Simulation summary

| formula | case | functional | remark | ⁶⁷Zn quadrupolar coupling constant C_Q [MHz] | η (EFG) |
|---|---|---|---|---|---|
| InGaZnO4 (amorphous, quench rate = 3 K/ps) | Zn atom (bonded to 4 O; 3.77 Å from the defect) at interstitial H (charge -1; as H on metal; nearest metals Ga at 1.7 Å, Zn at 1.9 Å, Ga at 2.4 Å, Ga at 2.6 Å and Ga at 3.2 Å) | r²SCAN | such values missed their lab check; a learned potential made the glass; usually not the lowest form at this charge | 15.2 | 0.89 |